TASK predicts that GePbSi$_4$ (space group Imm2, No. 44) has a computed smallest direct gap of 0.449 eV.

SCAN gives AlGa$_2$N$_4$Y (space group Pm, No. 6) a computed smallest direct gap of 2.202 eV.

TASK gives AuGaLiSc (space group F$\bar{4}$3m, No. 216) (on the lattice of LiScAuAl) a computed smallest direct gap of 1.464 eV.

PBEsol predicts that GaPOS3 (space group P1) (+2.4% uniaxial strain along [001], other dimensions held) has a computed smallest direct gap of 2.936 eV.